Computed values

Formula & Symmetry & Case & Theory & Remark & Result \\
\hline
RuO2 & P42/mnm & rutile-type structure, in shear on (010) along [001], other stresses relaxed & r2SCAN & run without spin, though a magnetic state lies lower at the highest stress & strain perpendicular to the slip plane at a shear strain of 1.4% 0.0 %; strain perpendicular to the slip plane at a shear strain of 3.5% 0.1 %; strain perpendicular to the slip plane at a shear strain of 7% 0.4 %; strain perpendicular to the slip plane at a shear strain of 10.5% 0.8 %; strain perpendicular to the slip plane at a shear strain of 14% 1.4 %; strain perpendicular to the slip plane at a shear strain of 17.5% 2.1 % \\
titanium disilicide & Cmcm & C49 (a < c < b), (001)/[100] shear system, other stresses relaxed & r2SCAN & - & strain perpendicular to the slip plane at a shear strain of 1.4% 0.0 %; strain perpendicular to the slip plane at a shear strain of 3.5% 0.2 %; strain perpendicular to the slip plane at a shear strain of 7% 0.6 %; strain perpendicular to the slip plane at a shear strain of 10.5% 1.4 %; strain perpendicular to the slip plane at a shear strain of 14% 2.4 % \\